First-principles data

dipolar dissociation (DD) channel e⁻ + InF(NH₂) → [NH₂]⁻ + [InF]⁺ + e⁻ (gas phase) by ωB97M-V//ωB97X-D3(BJ) (remark: not checked against measurements) -> thermochemical threshold Eth(0 K) 10.15 eV